Calculated properties

Formula	System	Method	Remark	Segregation energy from its most stable site in bulk Cu (negative if bound) [eV]
interstitial S at the asymmetric 52.2° grain boundary (3 -4 0)/(2 -11 10) (Σ75) in fcc Cu	site ranked 3 of 62 from the most stable by a learned potential, 1.04 solute atoms per nm²	r²SCAN	not checked against measurements	-1.06